{"formula": "Y2AgAl3", "sg": "R-3m", "case": "spin-orbit: if heavy", "xc": "isotropic Eliashberg theory in r2SCAN", "superconducting temperature by isotropic Eliashberg theory [K]": 0.1}